Simulation summary

Formula & System & Theory & Contribution of niobium 4d atomic orbitals to the molecular orbital holding the excess electron in the rearranged anion [%] & Contribution of sulfur 3p atomic orbitals to the molecular orbital holding the excess electron in the rearranged anion [%] & Root-mean-square (RMS) radius of the attached electron's orbital in the structurally rearranged anion [Å] \\
\hline
gaseous Nb(SH)3 & name: tris(sulfanyl)niobium & ωB97M-V//ωB97X-D3(BJ) & 81 & 10 & 1.6 \\